r2SCAN+U, Reuss's bound at 300 K run on Ni₂IO₆ (C2, no. 5) finished: Reuss bulk modulus at 300 K by r2SCAN+U = 130.3 GPa
r2SCAN+U, Reuss's bound at 300 K run on Sr₂GdMoO₆ (P2₁/c, no. 14) finished: Reuss bulk modulus at 300 K by r2SCAN+U = 137.1 GPa
r2SCAN+U, Reuss's bound at 300 K run on wolframite-type MnMoO₄ finished: Reuss bulk modulus at 300 K by r2SCAN+U = 120.5 GPa
r2SCAN+U, Reuss's bound at 300 K run on tetragonal spinel CoMn₂O₄ finished: Reuss bulk modulus at 300 K by r2SCAN+U = 144.3 GPa
r2SCAN+U, Reuss's bound at 300 K run on HfVO4 (P2/c) finished: Reuss bulk modulus at 300 K by r2SCAN+U = 231.6 GPa
r2SCAN+U, Reuss's bound at 300 K run on Cr2TiO5 (Cmcm) finished: Reuss bulk modulus at 300 K by r2SCAN+U = 182.9 GPa
r2SCAN+U, Reuss's bound at 300 K run on Sr₉Ni₇O₂₁ (R3̄c, no. 167) finished: Reuss bulk modulus at 300 K by r2SCAN+U = 109.3 GPa
r2SCAN+U, Reuss's bound at 300 K run on Cr₂TeO₆ (P4₂/mnm, no. 136) finished: Reuss bulk modulus at 300 K by r2SCAN+U = 212.2 GPa